Simulation summary

1. In0.4375Al0.25Ga0.3125As0.875P0.125/In0.875Al0.125P on In0.875Al0.125P(001): HSE06 + spin-orbit coupling CBO (second layer relative to the first layer) 0.126 eV, VBO (first layer relative to the second layer) 0.332 eV, calculated E_g(first layer) 1.21 eV, calculated E_g(second layer) 1.67 eV
2. ZnS0.375Se0.3125Te0.3125/Hg0.125Zn0.875S0.875Se0.125 on GaAs(001): HSE06 + spin-orbit coupling CBO (second layer relative to the first layer) -0.310 eV, VBO (first layer relative to the second layer) 0.634 eV, calculated E_g(first layer) 2.06 eV, calculated E_g(second layer) 2.39 eV
3. InxGa1−xAs (x = 0.75)/In0.125Al0.375Ga0.5As on InP(001): HSE06 + spin-orbit coupling CBO (second layer relative to the first layer) 0.652 eV, VBO (first layer relative to the second layer) 0.122 eV, calculated E_g(first layer) 0.448 eV, calculated E_g(second layer) 1.22 eV
4. InAs/AlAs1−xSbx (x = 0.75) on InAs(001): HSE06 + spin-orbit coupling CBO (second layer relative to the first layer) 1.22 eV, VBO (first layer relative to the second layer) -0.107 eV, calculated E_g(first layer) 0.300 eV, calculated E_g(second layer) 1.41 eV